Calculated properties

Calculations on Ag(C$_{2}$H$_{6}$N$_{2}$S)(CN) (space group P-1) with HSE06 yield a calculated lowest direct bandgap of 4.29 eV and a bandgap calculated with spin–orbit coupling (SOC) of 4.24 eV.
With r²SCAN, we obtain for SrTeO$_{4}$ (space group P2/c) a calculated lowest direct bandgap of 2.63 eV and a bandgap calculated with spin–orbit coupling (SOC) of 2.63 eV.
Calculations on NaPbBiS3 (space group P21/m) with HSE06 yield a calculated lowest direct bandgap of 1.80 eV, a bandgap calculated with spin–orbit coupling (SOC) of 1.12 eV and a calculated lowest direct bandgap including spin-orbit interaction of 1.24 eV.
With HSE06, we obtain for C$_{22}$H$_{18}$O$_{6}$ (space group C2) a calculated lowest direct bandgap of 3.21 eV and a bandgap calculated with spin–orbit coupling (SOC) of 3.21 eV.
With HSE06, we obtain for W$_{2}$SeS$_{3}$ (space group Pm) a calculated lowest direct bandgap of 2.14 eV, a bandgap calculated with spin–orbit coupling (SOC) of 1.39 eV and a calculated lowest direct bandgap including spin-orbit interaction of 1.78 eV.
With HSE06, we obtain for PuPaO$_{6}$ (space group I4/m) a calculated lowest direct bandgap of 2.65 eV.
With HSE06, we obtain for C10H8N6O4Tl2 (space group P21/c) a calculated lowest direct bandgap of 3.34 eV, a bandgap calculated with spin–orbit coupling (SOC) of 3.27 eV and a calculated lowest direct bandgap including spin-orbit interaction of 3.34 eV.
With HSE06, we obtain for SnGe$_{2}$Se$_{3}$ (space group P2$_{1}$/m) a calculated lowest direct bandgap of 1.11 eV, a bandgap calculated with spin–orbit coupling (SOC) of 0.78 eV and a calculated lowest direct bandgap including spin-orbit interaction of 1.08 eV.